| Formula | Space group | Functional | Result |
|---|---|---|---|
| In2TeSe | R3m | PBE+D3(BJ) | bulk modulus 26 GPa |
| Li3PS4 | I-42m | PBE | volume 20.0 Å³/atom |
| indium gallium thallium antimonide (InGaTlSb3) | Imm2 | PET-MAD-S 1.6 (machine-learned potential) | bulk modulus 43 GPa |
| NbVC | P3m1 | PBE | formation energy -0.48 eV/atom |